When a neutral C interstitial in ZrCoC [P-62m] (27-atom cell) is calculated with vdW-DF-cx, the density of states within about 0.4 eV of the Fermi level is 0.512 states/eV per atom, the spin polarisation near the Fermi level is -18.59 %, the net spin moment of the cell is 6.679 μB and the largest spin moment on one atom is 0.969 μB.
When a sheet of TaMoS3Se [Cm] (1 layer) is calculated with HSE06+D3(BJ), the density of states within about 0.2 eV of the Fermi level is 0.315 states/eV per atom.
We ran TASK on the (10-11) surface of ilmenite-type MgGeO3 [R-3] (8.2 Å film) and found that its electron affinity is 1.62 eV.
We ran HSE06 on monoclinic Cd4Zn3SeS6 [C2] (close pair) and found that its calculated widest gap near the Fermi level is 2.238 eV, its calculated gap between filled and empty levels is 2.238 eV and its interaction energy of the pair (negative for attraction) is -0.014 eV.
We ran r2SCAN on a (001) film of FeAs (about 9 Å thick) (remark: not the ground state; doubtful) and found that its work function is 4.92 eV.
When monoclinic Ca3Zn2As4 [C2/m] is calculated with HSE06, the density of states within about 0.2 eV of the Fermi level is 0.058 states/eV per atom.
When a freestanding sheet of rhombohedral Sn3PtS8 [R-3m] (1 layer) is calculated with rev-vdW-DF2, the electron affinity is 5.12 eV.
We ran PBEsol on a neutral Al antisite on the Cu site in tetragonal RuCuAl4 [P4/mmm] (under +0.75% of biaxial strain in the (001) plane, 24-atom cell) and found that its mean outward shift of the defect site's first shell of neighbours is 0.111 Å and its largest shift of a host atom is 0.111 Å.